DFT results

[DFT-PBEsol] In2Al2N3Sb in Pmm2: lowest q = 0 optical phonon frequency ν_opt (minus sign if imaginary) = 39.26 1/cm
[PET-OMAD-S (machine-learned potential)] primitive-mixed CuAu copper zinc tin sulphide, -2.4% biaxial strain in the (001) plane: lowest q = 0 optical phonon frequency ν_opt (minus sign if imaginary) = 64.72 1/cm